Simulation summary

Q: What does r2SCAN+rVV10 with HSE06 band edges give for B1 NaH(100) covered by orthorhombic ScAlN2(010) [wurtzite (10-10)]?
A: The valence-band edge of ScAlN2 above that of NaH is 0.91 eV and the conduction-band edge of ScAlN2 above that of NaH is 0.22 eV.

Task: estimate the r2SCAN+rVV10 with HSE06 band edges result for monoclinic Ba2TiO4(10-1) covered by α-CaF2(110).
Answer: valence-band edge of CaF2 above that of Ba2TiO4 -2.91 eV and conduction-band edge of CaF2 above that of Ba2TiO4 0.82 eV

Q: What does r2SCAN+rVV10 with HSE06 band edges give for cubic K2PdCl6(111) covered by trigonal CaO2H2(0001)?
A: The valence-band edge of CaO2H2 above that of K2PdCl6 is 0.80 eV and the conduction-band edge of CaO2H2 above that of K2PdCl6 is 4.81 eV.

Task: estimate the r2SCAN+rVV10 with HSE06 band edges result for Fm-3m Cs2SnCl6(110) on Ia-3 Lu2O3(110).
Answer: valence-band edge of Cs2SnCl6 above that of Lu2O3 -1.90 eV and conduction-band edge of Cs2SnCl6 above that of Lu2O3 -3.69 eV

Task: estimate the r2SCAN+rVV10 with HSE06 band edges result for cubic CuI(110) covered by tetragonal InGaAs2(100) [zincblende (110)] (remark: not checked against measurements).
Answer: valence-band edge of InGaAs2 above that of CuI 0.40 eV and conduction-band edge of InGaAs2 above that of CuI -1.60 eV

Task: estimate the r2SCAN+rVV10 with HSE06 band edges result for orthorhombic ScAlO3(110) covered by rhombohedral Ga2O3(0001).
Answer: valence-band edge of Ga2O3 above that of ScAlO3 0.26 eV and conduction-band edge of Ga2O3 above that of ScAlO3 -1.65 eV

Task: estimate the r2SCAN+rVV10 with dielectric-dependent hybrid r2SCAN band edges result for cubic CuBr(100) covered by tetragonal AlInAs2(001) [zincblende (100)], coincidence cell 2 (remark: not checked against measurements).
Answer: valence-band edge of AlInAs2 above that of CuBr 0.28 eV and conduction-band edge of AlInAs2 above that of CuBr -0.81 eV

Task: estimate the r2SCAN+rVV10 with HSE06 band edges result for rhombohedral RbLaSe2(10-11) covered by hexagonal CdS(10-10).
Answer: valence-band edge of CdS above that of RbLaSe2 -0.37 eV and conduction-band edge of CdS above that of RbLaSe2 -1.05 eV

Q: What does r2SCAN+rVV10 with HSE06 band edges give for tetragonal AlInAs2(112) [zincblende (110)] covered by rhombohedral MoS2(0001)?
A: The valence-band edge of MoS2 above that of AlInAs2 is -0.27 eV and the conduction-band edge of MoS2 above that of AlInAs2 is -0.26 eV.

Q: What does r2SCAN+rVV10 with HSE06 band edges give for tetragonal BaTe2(112) covered by rhombohedral RbHoS2(0001) (remark: 4f levels left out)?
A: The valence-band edge of RbHoS2 above that of BaTe2 is 0.53 eV and the conduction-band edge of RbHoS2 above that of BaTe2 is 2.61 eV.

Task: estimate the r2SCAN+rVV10 with HSE06 band edges result for orthorhombic PbO(100) covered by trigonal MgCl2(0001).
Answer: valence-band edge of MgCl2 above that of PbO -3.61 eV and conduction-band edge of MgCl2 above that of PbO 0.49 eV

Q: What does r2SCAN+rVV10 with HSE06 band edges give for rhombohedral RbSmS2(10-14) covered by rhombohedral ZnSnF6(01-12) (remark: 4f levels left out)?
A: The valence-band edge of ZnSnF6 above that of RbSmS2 is -5.88 eV and the conduction-band edge of ZnSnF6 above that of RbSmS2 is -2.64 eV.

Task: estimate the r2SCAN+rVV10 with HSE06 band edges result for tetragonal AlGaAs2(112) [zincblende (110)] covered by hexagonal WS2(0001).
Answer: valence-band edge of WS2 above that of AlGaAs2 -0.06 eV and conduction-band edge of WS2 above that of AlGaAs2 -0.30 eV

Q: What does r2SCAN+rVV10 with HSE06 band edges give for tetragonal CdSnP2(110) covered by cubic CuI(110) (remark: not checked against measurements)?
A: The valence-band edge of CuI above that of CdSnP2 is 0.05 eV and the conduction-band edge of CuI above that of CdSnP2 is 1.40 eV.

Q: What does r2SCAN+rVV10 with HSE06 band edges give for cubic PbSe(100) covered by cubic Tl2PtCl6(100)?
A: The valence-band edge of Tl2PtCl6 above that of PbSe is -2.29 eV.

Task: estimate the r2SCAN+rVV10 with HSE06 band edges result for trigonal Si3N4(10-10) covered by cubic PbTe(110).
Answer: valence-band edge of PbTe above that of Si3N4 1.81 eV

Q: What does r2SCAN+rVV10 with HSE06 band edges give for cubic Ge(100) covered by tetragonal Si3Ge(110) [diamond structure (100)], coincidence cell 2 (remark: not checked against measurements)?
A: The valence-band edge of Si3Ge above that of Ge is -0.66 eV and the conduction-band edge of Si3Ge above that of Ge is -0.51 eV.

Task: estimate the r2SCAN+rVV10 with HSE06 band edges result for cubic MgAl2O4(110) covered by antifluorite K2Te(110).
Answer: valence-band edge of K2Te above that of MgAl2O4 1.98 eV and conduction-band edge of K2Te above that of MgAl2O4 -2.51 eV

Q: What does r2SCAN+rVV10 with HSE06 band edges give for monoclinic ScAl3N4(010) [wurtzite (11-20)] covered by hexagonal InGaO3(0001)?
A: The valence-band edge of InGaO3 above that of ScAl3N4 is -1.75 eV and the conduction-band edge of InGaO3 above that of ScAl3N4 is -3.49 eV.

Q: What does r2SCAN+rVV10 with HSE06 band edges give for hexagonal AlN(10-10) covered by orthorhombic Al4CO4(110)?
A: The valence-band edge of Al4CO4 above that of AlN is 0.11 eV and the conduction-band edge of Al4CO4 above that of AlN is -0.32 eV.

Q: What does r2SCAN+rVV10 with dielectric-dependent hybrid r2SCAN band edges give for tetragonal AlInP2(001) [zincblende (100)] covered by tetragonal CdSnP2(100), coincidence cell 4 (remark: not checked against measurements)?
A: The valence-band edge of CdSnP2 above that of AlInP2 is 0.32 eV and the conduction-band edge of CdSnP2 above that of AlInP2 is -0.76 eV.

Q: What does r2SCAN+rVV10 with HSE06 band edges give for F-43m SiGe(110) on I4mm Pb2ZrTiO6(110) [perovskite (100)]?
A: The valence-band edge of SiGe above that of Pb2ZrTiO6 is 2.65 eV.

Task: estimate the r2SCAN+rVV10 with HSE06 band edges result for cubic Mg2Ge(111) covered by monoclinic La2SiO5(100).
Answer: valence-band edge of La2SiO5 above that of Mg2Ge -4.27 eV and conduction-band edge of La2SiO5 above that of Mg2Ge 1.55 eV

Task: estimate the r2SCAN+rVV10 with HSE06 band edges result for high-temperature BaSiO3(001) covered by hexagonal InN(10-10).
Answer: valence-band edge of InN above that of BaSiO3 2.12 eV and conduction-band edge of InN above that of BaSiO3 -3.65 eV

Q: What does r2SCAN+rVV10 with HSE06 band edges give for P3121 GeO2(10-11) on P3221 SiO2(01-11)?
A: The valence-band edge of GeO2 above that of SiO2 is -0.12 eV and the conduction-band edge of GeO2 above that of SiO2 is -2.55 eV.

Task: estimate the r2SCAN+rVV10 with HSE06 band edges result for I-42d CuAlS2(110) on P-4m2 AlInAs2(100) [zincblende (110)].
Answer: valence-band edge of CuAlS2 above that of AlInAs2 -0.25 eV and conduction-band edge of CuAlS2 above that of AlInAs2 1.49 eV

Q: What does r2SCAN+rVV10 give for cubic GaP(110) covered by tetragonal CuGaSe2(110)?
A: The valence-band edge of CuGaSe2 above that of GaP is 0.46 eV.

Q: What does r2SCAN+rVV10 with HSE06 band edges give for tetragonal Ag2BaGeS4(001) covered by NaCl-type TmN(100) (remark: 4f levels left out)?
A: The valence-band edge of TmN above that of Ag2BaGeS4 is 0.53 eV and the conduction-band edge of TmN above that of Ag2BaGeS4 is -0.17 eV.

Q: What does r2SCAN+rVV10 with HSE06 band edges give for hexagonal MoTe2(0001) covered by trigonal Te(10-10)?
A: The valence-band edge of Te above that of MoTe2 is 0.47 eV and the conduction-band edge of Te above that of MoTe2 is -0.33 eV.

Task: estimate the r2SCAN+rVV10 with HSE06 band edges result for tetragonal Si3Ge(112) [diamond structure (110)] covered by orthorhombic La2TiO5(001).
Answer: valence-band edge of La2TiO5 above that of Si3Ge -3.51 eV and conduction-band edge of La2TiO5 above that of Si3Ge 0.76 eV

Task: estimate the r2SCAN+rVV10 with HSE06 band edges result for cubic AlAs(110) covered by cubic perovskite RbGeI3(110).
Answer: valence-band edge of RbGeI3 above that of AlAs -0.04 eV and conduction-band edge of RbGeI3 above that of AlAs -1.66 eV

Q: What does r2SCAN+rVV10 with HSE06 band edges give for orthorhombic GeS(100) covered by half-Heusler TaRuSb(110)?
A: The valence-band edge of TaRuSb above that of GeS is 0.55 eV and the conduction-band edge of TaRuSb above that of GeS is 0.11 eV.